Calculated properties

| Crystal | Symmetry | Theory | Pb-site bond length averaged over the 6 nearest neighbours [angstrom] |
|---|---|---|---|
| monoclinic Mn2Rh2SbPb3 | Pm | GGA-PBE | 2.839 |
| Pb8Se7Te | C2/m | r²SCAN | 3.112 |
| monoclinic PbLa2HfO6 | P2_1/c | DFT-LDA | 2.495 |
| monoclinic MgPbC2N4 | C2/m | GGA-PBE | 2.627 |
| monoclinic PbCa3O4 | C2/m | GGA-PBEsol | 2.558 |